First-principles data

## Bi₂Cs₄O₅ (Cm)
HSE06 results
remark: doubtful: two programs disagree under PBEsol
electron effective mass: 1.24 mₑ

## Bi₂BrClO₂ (P4mm), nanosheet, 1 layer
rev-vdW-DF2 results
electron effective mass: 0.26 mₑ

## Mg6SSe5 (P31m)
PBEsol results
electron effective mass: 0.20 mₑ

## BiO₂Sb₃Sr₈ (Amm2)
MS-PBEl results
electron effective mass: 0.23 mₑ